{"compound": "TiZr2S2Se4", "space_group": "C2/m", "system": "+2.25% biaxial strain in the (010) plane, other dimensions held", "method": "HSE06+D3(BJ)", "theoretical electronic band gap [eV]": 0.90}
{"compound": "Ga2AlN2P", "space_group": "Imm2", "system": "+1.6% biaxial strain in the (001) plane", "method": "r2SCAN0", "theoretical electronic band gap [eV]": 2.12}
{"compound": "cinnabar-type cadmium telluride", "space_group": "P3121", "system": "-0.5% uniaxial strain along [1-100]", "method": "DD-RSH-CAM", "theoretical electronic band gap [eV]": 0.99, "lab value": "unstrained CdTe (F-43m): band gap 1.44 eV (298 K)"}
{"compound": "ZnPbO3", "space_group": "R-3", "method": "GW (G0W0@HSE06)", "theoretical electronic band gap [eV]": 1.41}
{"compound": "MgInBr2Cl", "space_group": "P4/mmm", "system": "+3% uniaxial strain along [110]", "method": "HSE06", "theoretical electronic band gap [eV]": 3.54}
{"compound": "Cu2HgSnSeSTe2", "space_group": "P1", "method": "HSE06", "remark": "doubtful", "theoretical electronic band gap [eV]": 0.50}
{"compound": "W2Mo2Te7Se", "space_group": "Pm", "method": "r2SCAN+SOC", "theoretical electronic band gap [eV]": 0.62}
{"compound": "Sr2MnSeO6", "space_group": "I4/m", "system": "on the lattice of Sr2MnTeO6", "method": "PBEsol+DMFT", "theoretical electronic band gap [eV]": 0.51}